Computed values

## Tm5S7 in C2/m
r2SCAN+rVV10 results
absolute reflectance anisotropy between polarizations at 1064 nm: 35 points